{"formula": "Si diffusion along the coincidence interface of Ir(111) with Ti-terminated TiN(111)", "case": "matched at 16:13 surface cells, rotated by 13.9°, TiN strained by 0.8% and 0.8%", "xc": "RPBE", "remark": "the same calculation in r2SCAN missed its lab check; an idealized interface", "energy of the substitutional Si above the most stable state of Si there [eV]": 0.00}